With RPBE, we obtain for Cs2Pt4Ge3Si in P-4m2 (remark: on (001)) a double-layer capacitance (RPBE) of 11.3 μF/cm² and a PZC (RPBE) of -2.33 V. With RPBE, we obtain for η2-CuAl in C2/m (remark: on (010)) a double-layer capacitance (RPBE) of 16.1 μF/cm² and a PZC (RPBE) of -0.23 V. Calculations on PbLu₆Bi₉Te₂₄ in R3m with RPBE (remark: on (0001)) yield a double-layer capacitance (RPBE) of 11.8 μF/cm² and a PZC (RPBE) of 0.60 V. With RPBE, we obtain for BiSb2Te4 in R-3m (remark: on (0001)) a double-layer capacitance (RPBE) of 14.4 μF/cm² and a PZC (RPBE) of -0.54 V.